Simulation summary

| Crystal | System | Theory | Largest Cl–Si–O bond angle [deg] |
|---|---|---|---|
| gaseous SiCl3(OH)⁺ | doublet, cation of: trichloro(hydroxy)silane | ωB97X-D3(BJ) | 120 |